r2SCAN gives F interstitial in amorphous In-Ga-Zn-O (In:Ga:Zn = 1:4:1) (site where it relaxes to a fluoride ion in the -1 charge state, F coordinated to two Ga (1.94, 2.19 Å) and one In (2.22 Å), Fermi level at the CBM, referenced to ½F₂) (remark: a learned potential made the glass; not checked against measurements; one site in one model; includes a lasting rearrangement of the glass) a formation energy at charge -1 of -3.08 eV. r2SCAN gives interstitial H near the interface of Hf0.5Zr0.5O2/SiO2 on Si(001) (0.7 Å into the amorphous SiO2 from interface 2, the first interface of SiO2 with Hf0.5Zr0.5O2, bonded to 1 O at charge +1, bonded to 1 Hf + 1 Zr at charge -1, Fermi level at the VBM of Si, against H2 molecules) (remark: one site in one model; not checked against measurements) a formation energy of the defect with charge q = +1 of 0.11 eV. HISS gives a V_O defect in the vicinity of the interface between HfO₂ and the Ga-terminated (001) surface of GaAs (3.5 Å into the amorphous HfO2 from interface 2, the lower cation-terminated (001) face of GaAs against HfO2, at a site bonded to 2 Hf, Fermi level at the VBM of GaAs, against O2 molecules) (remark: one site in one model; includes a wider rearrangement of the stack; the defect moves or rebonds away from this site; a lower structure may be missing; not checked against measurements) a formation energy of the defect with charge q = +2 of 1.78 eV. r2SCAN predicts that interstitial H near the interface of Al2O3 on cation-terminated In0.5Ga0.5As(001) (0.6 Å into the amorphous Al2O3 from interface 1, the upper cation-terminated (001) face of In0.5Ga0.5As against Al2O3, bonded to 1 O at charge +1, bonded to 1 O at charge -1, Fermi level at the VBM of In0.5Ga0.5As, against H2 molecules) (remark: one site in one model; not checked against measurements) has a formation energy of the defect with charge q = +1 of -0.34 eV. RPBE//rev-vdW-DF2 gives Ir(cyclo[CH2CHCHCHCHCH]) adsorbed on Ir(100) (remark: the same calculation in rev-vdW-DF2 missed its lab check) an E_form (ref. Ir(s), CH₄(g), H₂(g)) of 6.33 eV. RPBE//rev-vdW-DF2 predicts that SiH₃ on the Si-terminated CoSi₂(111) surface with a precoverage of 3.4 EtCp per nm² (in-plane cell area 1.49 nm²) (remark: the same calculation in rev-vdW-DF2 missed its lab check on clean surfaces; the surface itself rearranges; the layer has a lower arrangement that the search missed) has a formation energy (reference species: SiH₄(g), H₂(g)) of -0.97 eV. optB88-vdW//rev-vdW-DF2 predicts that CH₃O adsorbed on Ru(0001) already carrying 5.9 Cl adatoms per square nanometre (in-plane cell area 1.02 nm²) (remark: the same calculation in rev-vdW-DF2 missed its lab check on clean surfaces) has a ΔE_f (vs. CH₄(g), H₂O(g), H₂(g)) of 0.60 eV and a change in adsorption energy relative to the clean surface (positive = weaker binding) of 0.32 eV. r2SCAN+rVV10//rev-vdW-DF2 gives CF3C(O)CHC(CF2)OH adsorbed on Al/Cu-terminated η2-CuAl(001) (axes b < c < a) (remark: the same calculation in rev-vdW-DF2 missed its lab check; some starts fell apart, so it may be short-lived) a formation energy with H₂O(g), CH₄(g), HF(g) and H₂(g) as reference species of 8.17 eV. optB88-vdW//rev-vdW-DF2 gives cyclo[C(CH₂)CHCCHCH] adsorbate on Al-terminated D023-ZrAl₃(110) (remark: the same calculation in rev-vdW-DF2 missed its lab check) a formation energy (reference species: CH₄(g), H₂(g)) of 6.36 eV. HSE06+D3(BJ) predicts that V_W in the near-interface region of amorphous HfO₂ on a WSe₂ monolayer (3.2 Å into the monolayer WSe2 from interface 1, at a site bonded to 6 Se, Fermi level at the VBM of monolayer WSe2, against bcc W) (remark: one site in one model; the defect moves or rebonds away from this site; not converged with the cell's size; a hybrid's energy for a metal is a doubtful reference; not checked against measurements) has a formation energy of the defect with charge q = +3 of 4.76 eV. r2SCAN predicts that H interstitial near the interface between Al₂O₃ and In-terminated InP(001) (1.5 Å into the InP from interface 2, the lower cation-terminated (001) face of InP against Al2O3, bonded to 1 P at charge +1, bonded to 2 In at charge -1, Fermi level at the VBM of InP, against H2 molecules) (remark: one site in one model; not checked against measurements) has a formation energy of the defect with charge q = +1 of -0.40 eV, a formation energy of the defect with charge q = 0 of 1.05 eV and a formation energy of the defect with charge q = -1 of 2.29 eV. optB88-vdW//rev-vdW-DF2 gives Rh(cyclo[C(CHCH3)CHCHCHCH])(cod) adsorbed on Rh(100) (cod: 1,5-cyclooctadiene) (remark: the same calculation in rev-vdW-DF2 missed its lab check; an adsorbate's ring lies on the surface, and has nearly left its metal; some starts fell apart, so it may be short-lived) an E_form (ref. Rh(s), CH₄(g), H₂(g)) of 11.59 eV. RPBE//rev-vdW-DF2 predicts that Ni adatom on the Al-terminated (10-11) surface of Ni₂Al₃ (remark: the same calculation in rev-vdW-DF2 missed its lab check; a site beneath the surface is lower) has a formation energy, Ni(s) reference of -0.20 eV. rev-vdW-DF2 gives NiCl on NiSi₂(111) with Si termination and an H precoverage of 7.8 per nm² (in-plane cell area 1.15 nm²) (remark: this method missed its lab check on clean surfaces; an adsorbed state may be short-lived) an E_form (ref. Ni(s), HCl(g), H₂(g)) of -0.58 eV and a change in adsorption energy relative to the clean surface (positive = weaker binding) of 0.77 eV. HISS gives Hf on Si's site near the interface of monoclinic HfO2(001) on amorphous SiO2 (0.9 Å into the amorphous SiO2 from interface 2, at a site bonded to 4 O, Fermi level at the VBM of monoclinic HfO2, against hcp Hf and Si) (remark: one site in one model; a hybrid's energy for a metal is a doubtful reference; not checked against measurements) a formation energy of the defect with charge q = 0 of -1.52 eV, a formation energy of the defect with charge q = -1 of 4.74 eV and a formation energy of the defect with charge q = -2 of 11.78 eV. HISS gives nitrogen on the oxygen site near the interface of a-HfO₂ on a-InGa₃Zn₂O₈ (5.5 Å into the amorphous HfO2 from interface 1, at a site bonded to 4 Hf, Fermi level at the VBM of amorphous InGa3Zn2O8, against N2 molecules and O2 molecules) (remark: one site in one model; includes a wider rearrangement of the stack; not checked against measurements) a formation energy of the defect with charge q = +3 of -3.89 eV, a formation energy of the defect with charge q = +2 of -1.19 eV and a formation energy of the defect with charge q = +1 of 2.43 eV.